Calculated properties

We ran GAM on tetragonal In₂SnS (space group I4̄2d, No. 122) ((001) biaxial strain, ε = +4.5%) and found that its mean atomic volume is 36.1 A^3/atom.
We ran r2SCAN on RuPtAl2 (space group P4/mmm) and found that its mean atomic volume is 13.6 A^3/atom.
We ran HSE06 on tetragonal Mg₂CdZnTe₄ (space group P4̄m2, No. 115) and found that its mean atomic volume is 32.9 A^3/atom.
We ran SevenNet-l3i5 (machine-learned potential) on tetragonal Ti₄CrCN₄ (space group I4mm, No. 107) (remark: without LO-TO splitting) and found that its highest-frequency Γ mode without LO–TO splitting is 646 cm⁻¹.
When tetragonal Hf₈W (space group I4/mmm, No. 139) is calculated with PBEsol, the frequency of the lowest Γ-point optical mode (negative values denote imaginary frequencies) is -49.48 cm⁻¹.
We ran r2SCAN on orthorhombic Li₄CoN₂ (space group Immm, No. 71) (remark: doubtful: two programs disagree under PBEsol) and found that its unit-cell edge length c is 9.973 Å and its average of the 2 shortest interatomic distances from the Co site is 1.770 Å.
When monoclinic BaRuO₃ (space group P2₁/m, No. 11) (lattice parameters set to SrRuO₃ values) is calculated with MACE-MPA-0 (machine-learned potential), the compression modulus is 175 GPa.
We ran SCAN+rVV10 on rhombohedral Sn₃NO₄F₃ (space group R3, No. 146) (remark: doubtful: it includes the strain energy of another functional's geometry) and found that its formation energy per atom is -1.39 eV/atom.
We ran LDA on tetragonal MnIr₃ (space group I4/mmm, No. 139) (120° spin spiral) and found that its magnetic moment is 0.00 μB/atom.
We ran r2SCAN on Ag6AlGa3 (space group Cm) (remark: doubtful) and found that its density of states within about 0.2 eV of the Fermi energy is 0.319 states/eV per atom.
We ran HSE06 on monoclinic Ge₂Bi₂Te₅ (space group Cm, No. 8) (biaxially strained by +1.6% in the (100) plane, cell otherwise fixed) and found that its computed Eg is 0.43 eV.
When V8Ga4BC3 (space group R3m) (-0.8% biaxial strain in the (0001) plane) is calculated with r2SCAN, the a is 5.776 Å, the unit-cell edge length c is 19.57 Å, the ρ_calc is 6.463 g/cm^3, the mean NN distance is 2.182 Å, the smallest first-neighbour distance of gallium is 2.684 Å and the maximum distance from Ga to its first-shell neighbors is 3.249 Å.
Experiment gives unstrained AlN (P63mc) a band gap of 6.1 eV (direct). We ran r2SCANh on rock-salt AlN (ε_[001] = -1.5%, uniaxial) and found that its computed Eg is 6.18 eV.
We ran r2SCAN on triclinic AlAsO₄ (space group P1, No. 1) (remark: doubtful) and found that its hole eff. mass (directional harmonic avg.) is 5.117 mₑ.
We ran HSE06 on tetragonal W₃Ru₄Ti (space group I4/mmm, No. 139) and found that its density of states within about 0.2 eV of the Fermi energy is 0.332 states/eV per atom, its Hill-averaged shear modulus GH is 127.7 GPa, its Hill-averaged Young's modulus is 336.1 GPa, its elastic stiffness constant C11 is 452.9 GPa, its elastic stiffness constant C12 is 248.9 GPa and its elastic stiffness constant C13 is 214.2 GPa.
When monoclinic NbMoCo (space group Cm, No. 8) is calculated with r2SCAN, the smallest first-neighbour distance of molybdenum is 2.443 Å and the maximum distance from Mo to its first-shell neighbors is 3.095 Å.